Computed values

N₂H₄ adsorbed on the Ru(0001) surface precovered with 11.8 × 10^14 O atoms/cm², slab cell with a surface area of 1.02 nm² | rev-vdW-DF2 | shortest bond from adsorbate N to surface Ru: 2.21 Å | N-H bond length within the adsorbate: 1.03 Å | N-N bond length within the adsorbate: 1.45 Å